We ran r²SCAN+U on Cs2CrI3Br in #42 and found that its maximum atomic magnetic moment μ_max is 3.59 μ_B, its magnetization is 0.00 T and its energetic preference for ferromagnetism over the lowest-lying alternative ordering is -1 meV per magnetic atom. When MnB2O4 in #82 is calculated with hybrid DFT (HSE06), the maximum atomic magnetic moment μ_max is 4.18 μ_B, the magnetization is 0.00 T and the energetic preference for ferromagnetism over the lowest-lying alternative ordering is -14 meV per magnetic atom. When GdPd2Al3 in P6/mmm is calculated with DFT (PBE), the maximum atomic magnetic moment μ_max is 7.00 μ_B, the magnetization is 0.00 T, the magnitude of the spin polarisation of the Fermi-level density of states is 0.0 % and the energetic preference for ferromagnetism over the lowest-lying alternative ordering is -5 meV per magnetic atom. We ran DFT (r2SCAN) on Ni2SnSeS3 in #38 and found that its maximum atomic magnetic moment μ_max is 1.28 μ_B, its magnetization is 0.00 T and its energetic preference for ferromagnetism over the lowest-lying alternative ordering is -320 meV per magnetic atom. We ran DFT (r2SCAN) on BaNbS2 in #13 and found that its maximum atomic magnetic moment μ_max is 1.50 μ_B and its magnetization is 0.00 T. When Rb2CuNiF6 in #5 is calculated with r²SCAN+U, the maximum atomic magnetic moment μ_max is 1.72 μ_B, the magnetization is 0.00 T and the energetic preference for ferromagnetism over the lowest-lying alternative ordering is -51.4 meV per magnetic atom. When Mn4CuAl3 in I4/mmm is calculated with DFT (r2SCAN), the maximum atomic magnetic moment μ_max is 3.12 μ_B, the magnetization is 1.32 T, the magnitude of the spin polarisation of the Fermi-level density of states is 53 % and the energetic preference for ferromagnetism over the lowest-lying alternative ordering is 19 meV per magnetic atom. When TlMnCl3 in P4/mbm is calculated with r²SCAN+U, the maximum atomic magnetic moment μ_max is 4.46 μ_B, the magnetization is 0.00 T and the energetic preference for ferromagnetism over the lowest-lying alternative ordering is -37 meV per magnetic atom. Experimentally, TlMnCl3 (phase not stated) has an ordered moment of 4.7 μB (for Mn, 4.2 K, neutron diffraction).